Q: What does r²SCAN+rVV10 give for AgAl3Sb2Te2 (space group P-4m2)?
A: The bulk modulus B_0 is 53 GPa.

Q: What does PBEsol give for Ni2SbTe (space group P-6m2)?
A: The bulk modulus B_0 is 123 GPa.

Task: estimate the r2SCAN result for Zr3Ga3C (space group Fd-3m).
Answer: bulk modulus B_0 131 GPa

Q: What does r2SCAN give for SrCu3Ru4O12 (space group Im-3)?
A: The bulk modulus B_0 is 234 GPa.

Q: What does r²SCAN+rVV10 give for LiMgAlF6 (space group P321)?
A: The bulk modulus B_0 is 90 GPa.

Task: estimate the r2SCAN result for MgIn2SnN4 (space group I-42m).
Answer: bulk modulus B_0 136 GPa

Q: What does r2SCAN give for La2Ir5B4 (space group Fmmm)?
A: The bulk modulus B_0 is 218 GPa.

Task: estimate the r²SCAN+rVV10 result for K3SbS3 (space group P213).
Answer: bulk modulus B_0 19 GPa

Q: What does r2SCAN give for HfTa3C2 (space group P-3m1)?
A: The bulk modulus B_0 is 242 GPa.

Task: estimate the r2SCAN result for Cu6FeSnS8 (space group F-43m).
Answer: bulk modulus B_0 83 GPa

Task: estimate the r2SCAN result for Hf2CAs (space group P63/mmc).
Answer: bulk modulus B_0 181 GPa

Task: estimate the r2SCAN result for UMn (space group I213).
Answer: bulk modulus B_0 65 GPa

Q: What does r2SCAN give for Y3Mg2CrS8 (space group R-3m)?
A: The bulk modulus B_0 is 68 GPa.

Q: What does r2SCAN give for La4TaN5 (space group I4/m)?
A: The bulk modulus B_0 is 144 GPa.

Q: What does r2SCAN give for VRh2 (space group Cmcm)?
A: The bulk modulus B_0 is 242 GPa.

Q: What does r2SCAN give for tetradymite-type Sb2Te2S (space group R-3m)?
A: The bulk modulus B_0 is 22 GPa.

Task: estimate the r²SCAN+rVV10 result for Tb5Ni2Sb (space group I4/mcm).
Answer: bulk modulus B_0 70 GPa

Q: What does r2SCAN give for Li2ZnSiO4 (space group Pmn21)?
A: The bulk modulus B_0 is 103 GPa.

Task: estimate the r2SCAN result for AuSi (space group Cmcm).
Answer: bulk modulus B_0 94 GPa

Q: What does r²SCAN+D4 give for ordered GaSe0.5S0.5 (space group P-3m1)?
A: The bulk modulus B_0 is 33 GPa.

Q: What does r2SCAN give for Sr4Cu3Mn2O4S4 (space group Ibam)?
A: The bulk modulus B_0 is 93 GPa.

Task: estimate the r²SCAN+rVV10 result for Ti8C3N4 (space group P4332).
Answer: bulk modulus B_0 250 GPa

Q: What does r²SCAN+rVV10 give for Sr5Si7 (space group P-62m)?
A: The bulk modulus B_0 is 55 GPa.

Q: What does r2SCAN give for MgBe2N2 (space group P-3m1)?
A: The bulk modulus B_0 is 198 GPa.